{"compound": "In-Ga-O in the amorphous phase (In:Ga at. ratio 2:1)", "system": "In atom (bonded to 5 O; 3.85 Å from the defect) at an O vacancy holding one H (charge -1; as H on metal; the missing O was bonded to 2 In and 1 Ga; nearest metals Ga at 1.9 Å, In at 2.1 Å, In at 2.3 Å, In at 3.2 Å and Ga at 3.3 Å)", "method": "DFT (r2SCAN)", "remark": "not checked against measurements; a learned potential made the glass; metals trap two of the electrons, and in HSE06 such forms are almost never as stable as charge +1; without the cell's charged background, about 0.2 eV higher per unit of positive charge; with the core hole its sign may differ", "initial-state contribution to the In 1s binding energy shift from the average over In atoms in the defect-free film [eV]": 0.19, "In 1s binding energy shift without final-state effects, relative to the same atom in the absence of the defect [eV]": 0.25}
{"compound": "In_3 cluster on the bare buckled-dimer Si(100) surface in its p(2×2) cell", "system": "lowest-energy 2D structure, lying flat", "method": "r2SCAN+rVV10", "r_min(In-In) within the cluster [Å]": 2.91, "min. distance to a surface silicon atom [Å]": 2.65, "Σq_Bader over the cluster atoms [e]": 0.94, "cluster net spin magnetic moment from Hirshfeld analysis [Bohr magnetons]": 0.2, "cluster–support adhesion energy, E_adh (gas-phase cluster fixed in the adsorbed geometry as reference, positive for binding) [eV]": 6.53}
{"compound": "near-interface O vacancy in HfO₂/SiO₂/strained Si₀.₅Ge₀.₅(001) (in-plane lattice constant of Si)", "system": "0.3 Å into the Si0.5Ge0.5 from interface 1, the upper (001) face of Si0.5Ge0.5 against SiO2, total charge 0, reaction: Si-Si + HF → Si-F + H-Si", "method": "r2SCAN+rVV10", "remark": "one path at one site in one model; an end point may not be fully relaxed; more than one step, with one saddle converged; the path dips below its start; not checked against measurements", "ΔE‡ (forward) [eV]": 0.96}
{"compound": "NiSi₂ (nickel disilicide)", "space_group": "Fm3̄m", "system": "Zn diffusion via vacancies, on the Si sublattice, in a pair with one Si vacancy", "method": "DFT (r2SCAN)", "remark": "this method missed its lab check; an upper bound", "extrinsic diffusion activation energy (fixed vacancy concentration) [eV]": 1.56}
{"compound": "cubic Y2O3", "space_group": "Ia-3", "system": "Hf on Y's site next to Hf on Y's site, charge -1, spin 1/2, on the Y site with 6 O at a mean 2.28 Å and the Y site with 6 O at a mean 2.28 Å, about C1 symmetry, nucleus: Hf with 6 O at 2.01 to 2.20 Å, part of the defect, 3.45 Å from the atom with the most spin", "method": "PBEsol on HSE06 geometries", "site spin magnetisation (Voronoi-cell integration) [electrons]": 0.002}
{"compound": "P21/c Hf₀.₅Zr₀.₅O₂ with 6.25% of the cations replaced by Sn", "system": "lattice-matched to the polar phase's (001) plane under +2% biaxial strain, own minimum-energy orientation, cation disorder from a single Hf₁₅Zr₁₅Sn₂O₆₄ SQS", "method": "DFT-LDA", "remark": "not checked against measurements", "relative energy (polar Pca2_1 film = 0) [meV per formula unit]": -70.4}
{"compound": "SiO₂ layer on the (110) surface of silicon", "system": "Si atom (bonded to 4 Si at 2.37 to 2.54 Å; 1.4 Å from the defect's centre; 0.3 Å into the Si from the interface) at an O vacancy (charge 0; 0.9 Å into the amorphous SiO2 from the interface) in a stack", "method": "HSE06 ΔSCF", "remark": "atoms' shifts narrowly missed their lab check; one small model of the interface; the frozen core made Si's shifts 12% too large in test molecules", "Si 2p core-level shift relative to the mean binding energy inside defect-free Si [eV]": 0.39}
{"compound": "Cu(iPr-amd) adsorbed on Al/Cu-terminated η2-CuAl(001) (axes b < c < a)", "system": "iPr-amd: N,N'-diisopropylacetamidinate", "method": "rev-vdW-DF2", "remark": "this method missed its lab check on binding energies", "harmonic free energy of adsorption at 10 Pa and 200 °C [eV]": -2.69, "harmonic free energy of adsorption at 10 Pa and 300 °C [eV]": -2.37, "harmonic free energy of adsorption at 10 Pa and 400 °C [eV]": -2.06}
{"compound": "zinc blende AlN with Li on 12.5% of the cation sites and Hf on 25% of the cation sites", "system": "stress-free, one quasi-random Al30Hf12Li6N48 cell", "method": "HSE06 on r2SCAN+rVV10 geometries", "remark": "not checked against measurements", "valence-band maximum relative to that of the wurtzite phase, aligned at the anions [eV]": 0.43, "ΔE_c relative to wurtzite (anion-aligned) [eV]": -0.65}
{"compound": "In-Zn-O in the amorphous phase (In:Zn at. ratio 5:1)", "system": "O atom (bonded to 4 In; 3.29 Å from the defect) at an O vacancy (charge +2; the missing O was bonded to 3 In and 1 Zn; nearest metals Zn at 1.3 Å, In at 2.3 Å, In at 2.4 Å, In at 2.9 Å and Zn at 3.2 Å)", "method": "DFT (r2SCAN)", "remark": "such values missed their lab check; a learned potential made the glass; includes a lasting rearrangement of the glass", "C_Q(¹⁷O) [MHz]": -1.82, "EFG asymmetry parameter η": 0.48}
{"compound": "W (tungsten)", "space_group": "Im3̄m", "system": "Pt randomly substituted for W, defect-to-lattice-site ratio 12.0:100, frozen ions, orientationally averaged", "method": "LDA + Kubo-Greenwood on PBEsol geometries", "residual electrical resistivity [micro-ohm cm]": 63.8, "residual resistivity per unit defect concentration [μΩ cm per % of sites]": 5.3}
{"compound": "unsupported (100) nanosheet comprising 6 cationic layers of orthorhombic Pca21-HfO₂", "system": "c is the polar axis, 1×2 cell, bare, 1 Al substituting Hf plus 1 F substituting O per 51 Å² cell, in the outermost cation layer", "method": "one-shot HSE06 on r2SCAN+rVV10 orbitals and geometries", "remark": "the same calculation in r2SCAN+rVV10 missed its lab check; the doped film is only metastable with the dopants in the middle; includes a rearrangement of a face with the dopants in the middle", "E_seg (referenced to the film center, negative if favorable) [eV per Al]": -1.434}